Relaxed structures from a DFT study of Ru(EtCp)2 adsorbed on Ge(100)-(2×1), with one H on each dimer atom

They can include metastable forms and reference structures, such as a clean host or a free molecule. Learned potentials proposed many of the starting structures, and made any amorphous part.

A slab (C14Ge56H42Ru), relaxed in r2SCAN+rVV10 with the first 32 atoms held:
113
Lattice="11.3135 0 0 0 11.3135 0 0 0 35" pbc="T T F"
H 3.677 0.849 5.007
H 9.331 0.846 5
H 4.808 1.98 5.007
H 10.467 1.982 5
H 0.846 3.674 5
H 6.505 3.677 5.007
H 1.982 4.811 5
H 7.637 4.808 5.007
H 3.674 6.503 5
H 9.334 6.505 5.007
H 4.811 7.639 5
H 10.465 7.637 5.007
H 0.849 9.334 5.007
H 6.503 9.331 5
H 1.98 10.465 5.007
H 7.639 10.467 5
Ge 2.828 0 5.937
Ge 8.485 0 5.937
Ge 0 2.828 5.937
Ge 5.657 2.828 5.937
Ge 2.828 5.657 5.937
Ge 8.485 5.657 5.937
Ge 0 8.485 5.937
Ge 5.657 8.485 5.937
Ge 1.414 1.414 7.352
Ge 7.071 1.414 7.352
Ge 4.243 4.243 7.352
Ge 9.899 4.243 7.352
Ge 1.414 7.071 7.352
Ge 7.071 7.071 7.352
Ge 4.243 9.899 7.352
Ge 9.899 9.899 7.352
Ge 11.293 0.022 8.759
Ge 8.507 2.808 8.758
Ge 2.807 2.851 8.756
Ge 0.024 5.635 8.756
Ge 5.635 5.681 8.761
Ge 2.851 8.464 8.759
Ge 8.462 8.506 8.757
Ge 5.678 11.289 8.756
Ge 4.241 1.411 10.079
Ge 7.073 4.245 10.085
Ge 9.902 7.072 10.079
Ge 1.418 9.902 10.087
Ge 9.9 1.416 10.252
Ge 1.421 4.249 10.252
Ge 4.244 7.075 10.259
Ge 7.064 9.893 10.252
Ge 5.654 2.825 11.437
Ge 8.49 5.661 11.445
Ge 0.003 8.483 11.441
Ge 2.833 0.002 11.453
Ge 0.008 2.835 11.704
Ge 2.832 5.662 11.72
Ge 5.654 8.486 11.729
Ge 8.48 11.307 11.699
Ge 1.5 1.346 13
Ge 6.986 1.485 12.985
Ge 4.336 4.162 12.999
Ge 9.831 4.329 12.995
Ge 7.159 6.985 13.011
Ge 1.332 7.161 13.011
Ge 9.976 9.818 12.985
Ge 4.153 9.984 13.026
Ge 7.975 3.335 14.23
Ge 0.509 10.805 14.243
Ge 5.126 0.543 14.27
Ge 3.361 2.312 14.268
Ge 6.219 5.096 14.251
Ge 10.785 6.191 14.268
Ge 9.023 7.962 14.261
Ge 2.264 9.042 14.27
H 5.515 0.185 15.717
H 2.986 2.701 15.71
H 8.349 2.937 15.671
H 5.856 5.409 15.707
H 11.163 5.812 15.709
H 3.69 6.058 15.745
H 8.659 8.365 15.698
H 2.578 8.691 15.729
H 0.124 11.178 15.686
H 5.996 7.642 16.101
H 4.899 8.998 16.112
C 3.552 6.407 16.759
C 5.391 8.265 16.767
H 8.513 4.94 17.123
H 7.587 6.442 17.077
H 6.404 3.715 17.231
H 7.067 9.556 17.224
H 1.791 5.208 17.45
C 4.329 7.425 17.406
C 8.32 5.876 17.654
C 2.533 5.965 17.655
H 9.252 6.444 17.671
C 6.284 9.007 17.751
C 5.971 3.96 18.189
H 4.16 2.643 18.256
H 5.712 9.731 18.335
H 6.76 8.313 18.445
Ru 4.473 5.53 18.538
C 4.783 3.383 18.735
C 3.779 7.595 18.717
C 2.675 6.701 18.871
C 6.504 4.892 19.135
C 7.812 5.617 19.065
H 4.134 8.287 19.465
H 8.558 5.026 19.611
H 7.722 6.56 19.611
H 2.06 6.598 19.752
C 4.572 3.955 20.026
C 5.627 4.888 20.267
H 3.757 3.729 20.696
H 5.758 5.483 21.159

A slab (C14Ge56H42Ru), relaxed in r2SCAN+rVV10 with the first 32 atoms held:
113
Lattice="11.3135 0 0 0 11.3135 0 0 0 35" pbc="T T F"
H 3.677 0.849 5.007
H 9.331 0.846 5
H 4.808 1.98 5.007
H 10.467 1.982 5
H 0.846 3.674 5
H 6.505 3.677 5.007
H 1.982 4.811 5
H 7.637 4.808 5.007
H 3.674 6.503 5
H 9.334 6.505 5.007
H 4.811 7.639 5
H 10.465 7.637 5.007
H 0.849 9.334 5.007
H 6.503 9.331 5
H 1.98 10.465 5.007
H 7.639 10.467 5
Ge 2.828 0 5.937
Ge 8.485 0 5.937
Ge 0 2.828 5.937
Ge 5.657 2.828 5.937
Ge 2.828 5.657 5.937
Ge 8.485 5.657 5.937
Ge 0 8.485 5.937
Ge 5.657 8.485 5.937
Ge 1.414 1.414 7.352
Ge 7.071 1.414 7.352
Ge 4.243 4.243 7.352
Ge 9.899 4.243 7.352
Ge 1.414 7.071 7.352
Ge 7.071 7.071 7.352
Ge 4.243 9.899 7.352
Ge 9.899 9.899 7.352
Ge 11.289 0.022 8.757
Ge 8.506 2.807 8.757
Ge 2.805 2.851 8.757
Ge 0.019 5.636 8.758
Ge 5.636 5.681 8.757
Ge 2.853 8.464 8.756
Ge 8.462 8.508 8.76
Ge 5.678 11.29 8.759
Ge 4.24 1.412 10.082
Ge 7.071 4.245 10.083
Ge 9.897 7.072 10.088
Ge 1.415 9.901 10.078
Ge 9.892 1.41 10.252
Ge 1.41 4.242 10.251
Ge 4.249 7.077 10.252
Ge 7.07 9.9 10.258
Ge 5.655 2.827 11.438
Ge 0.003 8.489 11.44
Ge 2.825 11.312 11.445
Ge 8.48 5.659 11.453
Ge 8.479 0 11.722
Ge 11.304 2.823 11.707
Ge 2.831 5.662 11.696
Ge 5.658 8.491 11.725
Ge 1.486 1.332 12.995
Ge 6.974 1.496 13.008
Ge 4.319 4.166 12.98
Ge 9.811 4.315 13.001
Ge 7.154 6.991 13.022
Ge 1.344 7.156 12.988
Ge 9.986 9.817 13.002
Ge 4.159 9.991 13.012
Ge 3.34 2.318 14.242
Ge 10.81 6.169 14.241
Ge 9.056 7.932 14.25
Ge 5.096 0.556 14.267
Ge 7.939 3.362 14.262
Ge 6.168 5.123 14.259
Ge 2.299 9.014 14.264
Ge 0.534 10.78 14.263
H 5.425 0.214 15.722
H 2.964 2.703 15.683
H 8.312 2.987 15.705
H 5.75 5.482 15.694
H 11.192 5.805 15.687
H 8.754 8.291 15.71
H 2.668 8.632 15.708
H 0.161 11.154 15.709
H 7.936 0.442 15.89
H 6.737 8.752 16.189
H 8.938 10.434 16.447
H 8.772 5.342 16.714
C 8.263 11.221 16.794
H 7.495 6.529 17.045
C 6.425 9.374 17.015
H 9.901 1.266 17.196
C 7.069 10.586 17.437
C 8.253 5.89 17.503
H 9.807 7.375 17.648
C 9.015 0.873 17.699
H 4.598 8.319 17.766
C 5.282 9.151 17.841
H 8.392 1.725 17.978
H 7.736 5.155 18.125
C 9.229 6.728 18.315
C 6.296 11.11 18.525
H 9.331 0.372 18.617
H 9.958 6.068 18.803
C 5.203 10.226 18.776
H 6.51 0.703 19.071
Ru 7.08 9.157 19.082
C 8.579 7.58 19.36
H 9.973 9.322 19.484
H 4.45 10.348 19.54
C 9.089 8.823 19.853
H 6.788 6.396 20.007
C 7.409 7.27 20.127
C 8.245 9.275 20.914
C 7.205 8.311 21.084
H 8.372 10.181 21.486
H 6.405 8.359 21.806
